Computed values

## Si(100)-(2×1), with one H on each dimer atom, band of the rock of CH3 bonded to C (mixed with the C-C stretch of CH2 bonded to C and Si; wag of CH2 bonded to C and Si; the highest in wavenumber of 3 such; one mode per cell) at the reacting site after the step Si-H* + Si(nPr)Cl3 → Si-Si(nPr)Cl2* + HCl, 1.2 nm² cell
rev-vdW-DF2 results
remark: not checked against measurements; the product may have lower forms
IR band intensity per simulation cell (electric field along the surface normal): 0.1 km/mol

## a-SiO2 with 4.1 surface OH sites per nm², band of the O-H stretch of hydrogen-bonded OH bonded to Si (the lower in wavenumber of 2 such; one mode per cell) at the reacting site after the step O-H* + SiMe3Cl → O-SiMe3* + HCl, 1.5 nm² cell
rev-vdW-DF2 results
remark: not checked against measurements; one small patch, and a learned potential made the glass; the product may have lower forms
IR band intensity per simulation cell (electric field along the surface normal): 0.0 km/mol

## amorphous Si3N4 with 4.3 NH2 and 4.3 NH per nm², band of the symmetric N-H stretch of weakly hydrogen-bonded NH2 bonded to Si (one mode per cell), 1.2 nm² cell
GGA-PBEsol results
remark: not checked against measurements; one small patch, and a learned potential made the glass; rough, from few k-points
integrated IR absorption intensity per cell, summed over both in-plane polarisations: 95 km/mol

## hydroxylated alpha-Al2O3 (0001) carrying 5.1 × 10¹⁴ terminal and 5.1 × 10¹⁴ bridging OH per cm², band of the Al-O stretch of OH bonded to Al (mixed with the motion of the slab's own bonds; 7 modes per cell), 1.4 nm² cell
GGA-PBEsol results
remark: not checked against measurements
IR band intensity per simulation cell (electric field along the surface normal): 230 km/mol

## clean (0001) surface of ruthenium, band of the rock of CH3 bonded to Ru and Si (mixed with the rock of CH3 bonded to Si; the 3rd highest in wavenumber of 3 such; 3 modes per cell) at the reacting site before the step Cl* + SiMe3* → SiMe3Cl (earlier: SiMe3Cl dissociates at its bond to Cl), 1.0 nm² cell
GGA-PBEsol results
remark: not checked against measurements
IR band intensity per simulation cell (electric field along the surface normal): 1.7 km/mol

## (NH2 + H)/AlN(10-10) at full coverage (one NH2 atop each surface Al, one H atop each surface N), band of the C-H stretch of CH3 bonded to N (the highest in wavenumber of 3 such; 3 modes per cell) at the reacting site after the step N-H* + Hf(NMe2)4 → N-Hf(NMe2)3* + HNMe2, 0.9 nm² cell
GGA-PBEsol results
remark: not checked against measurements; the product may have lower forms
IR band intensity per simulation cell (electric field along the surface normal): 2.1 km/mol

## a-HfO2 with 6.7 surface OH sites per nm², band of the bend of OH bonded to two Hf (the 3rd highest in wavenumber of 5 such; 3 modes per cell), 1.2 nm² cell
rev-vdW-DF2 results
remark: not checked against measurements; one small patch, and a learned potential made the glass
IR band intensity per simulation cell (electric field along the surface normal): 48 km/mol